Computed values

Q: What does r²SCAN give for an O atom (bonded to 1 In, 1 Ga and 1 Zn; 3.69 Å from the defect) at interstitial H (charge -1; as a hydroxyl; nearest metals Ga at 2.5 Å, Zn at 2.5 Å, In at 2.6 Å, In at 2.6 Å and Zn at 3.3 Å) in a-InGaZnO4 obtained at a quenching rate of 3 K ps⁻¹ (remark: not checked against measurements; a learned potential made the glass; it may ionize in a larger cell; metals trap two of the electrons, and in HSE06 such forms are almost never as stable as charge +1; without the cell's charged background, about 0.2 eV higher per unit of positive charge; with the core hole its sign may differ)?
A: The initial-state O 1s binding-energy shift (relative to its element's mean in the defect-free film) is -0.38 eV and the initial-state O 1s binding-energy shift (relative to the same atom without the defect) is 0.06 eV.